Simulation summary

We ran PET-OMat-S (machine-learned potential) on Y2Cu2Se (P-6m2) and found that its energy of formation is -0.84 eV per atom.